tetragonal K$_2$BeSnTe$_4$ in I-42m, No. 121, (110) face by r2SCAN+rVV10 (remark: may be polar) => surface formation energy 0.66 J/m²
cubic Laves phase CaIr$_2$, (311) face by r²SCAN => surface formation energy 1.80 J/m²
monoclinic Sc$_5$HfN$_6$ in C2/m, No. 12, (131) face by r²SCAN => surface formation energy 1.46 J/m²
orthorhombic CsSrP in Pnma, No. 62, (001) face by r²SCAN => surface formation energy 0.38 J/m²
orthorhombic Ba$_4$CaCuSi$_8$B$_4$O$_{28}$ in Fmm2, No. 42, (001) face by r²SCAN (remark: may be polar) => surface formation energy 1.30 J/m²
monoclinic Mg$_6$Se$_5$S in C2/m, No. 12, (131) face by r²SCAN => surface formation energy 0.40 J/m²
monoclinic Ag$_2$Mo$_2$O$_7$ in P2$_1$/c, No. 14, (010) face by r²SCAN => surface formation energy 0.41 J/m²
RhIr7 in Fm-3m, (211) surface by r²SCAN => surface formation energy 2.97 J/m²
tetragonal ordered CdSn$_{0.5}$Si$_{0.5}$P$_2$ in I-4, No. 82, (121) face by r2SCAN+rVV10 => surface formation energy 0.95 J/m²
L21 Co$_2$TaGa, (331) face by r²SCAN => surface formation energy 2.77 J/m²
hexagonal perovskite barium nickel trioxide, (30-31)-oriented surface, NM calculation by r²SCAN (remark: may be polar) => surface formation energy 1.11 J/m²
tetragonal TiSb$_2$ in I4/mcm, No. 140, (211) face by r²SCAN => surface formation energy 0.95 J/m²